DFT results

Within DFT-PBEsol, a neutral Ba vacancy in BaCuBiAs [P4/nmm] (32-atom cell) is found to have a density of states within about 0.4 eV of the Fermi energy of 0.553 states/eV per atom.
Within rev-vdW-DF2, Sr2CaPd3Sb4 [C222, No. 21] is found to have a density of states within about 0.4 eV of the Fermi energy of 0.432 states/eV per atom.
Within DFT-r2SCAN, a Ru-on-Y substitution in YB6 [Pm-3m, No. 221] (1-in-8 replacement) is found to have a density of states within about 0.4 eV of the Fermi energy of 0.112 states/eV per atom.
ZrCrTa2C4 [C2/m, No. 12] was studied in r2SCAN+rVV10, where its density of states within about 0.4 eV of the Fermi energy equals 0.200 states/eV per atom, its spin polarisation in the vicinity of the Fermi level equals -23.32 % and its largest local magnetic moment (spin contribution) equals 2.429 μ_B.
Ta2VC2Si [I4mm, No. 107] was studied in DFT-HSE06, where its density of states within about 0.4 eV of the Fermi energy equals 0.286 states/eV per atom.
Within DFT-PBEsol, a Si-on-Ge substitution in Mn2CoGe [F-43m, No. 216] (1-in-8 replacement) (remark: doubtful) is found to have a density of states within about 0.4 eV of the Fermi energy of 0.772 states/eV per atom and a spin polarisation in the vicinity of the Fermi level of 64.67 %.
Within DFT-r2SCAN, AlFe9Si6 [C2/m, No. 12] (dopants on mutually distant sites) is found to have a density of states within about 0.4 eV of the Fermi energy of 0.557 states/eV per atom, a spin polarisation in the vicinity of the Fermi level of -47.93 % and a largest local magnetic moment (spin contribution) of 2.255 μ_B.
Within BEEF-vdW, a neutral Ag monovacancy (next to 6 Ag, 6 Ca and 2 Sr) in SrCa5Ag6 [P2/m, No. 10] (24 atoms per supercell) is found to have a density of states within about 0.4 eV of the Fermi energy of 0.709 states/eV per atom.
Within TM, I substituting for Se (site 2 of 2) in Y8GaSe4S3 [R-3m] (6.25% I) is found to have a density of states within about 0.4 eV of the Fermi energy of 0.400 states/eV per atom.
Within r2SCAN-L, Au3Ag2Bi3 [P63/mcm, No. 193] is found to have a density of states within about 0.4 eV of the Fermi energy of 0.384 states/eV per atom.
Within DFT-r2SCAN, an In-on-Ga substitution (4-fold site) in YRh2Ga2 [Cmme, No. 67] (1-in-12 replacement) is found to have a density of states within about 0.4 eV of the Fermi energy of 0.469 states/eV per atom.
Within DFT-r2SCAN, a Nb-on-Mo substitution in TiMoN2 [P63/mmc, No. 194] (1-in-8 replacement) is found to have a density of states within about 0.4 eV of the Fermi energy of 0.424 states/eV per atom.
A neutral La self-interstitial in La2Au3Al4Ge [P-4m2, No. 115] (30 atoms per supercell) was studied in optB88-vdW, where its density of states within about 0.4 eV of the Fermi energy equals 0.364 states/eV per atom.
Within r2SCAN+SOC, La2PdCu3 [Fmmm, No. 69] is found to have a density of states within about 0.4 eV of the Fermi energy of 0.593 states/eV per atom.
Within DFT-r2SCAN, Cd substituting for Ta in rock-salt TaC [Fm-3m] (1 in 27) is found to have a density of states within about 0.4 eV of the Fermi energy of 0.270 states/eV per atom.
A Hf-on-Pd substitution in CsCl-type PdAl (3.7% Hf substitution) was studied in BEEF-vdW, where its density of states within about 0.4 eV of the Fermi energy equals 0.353 states/eV per atom.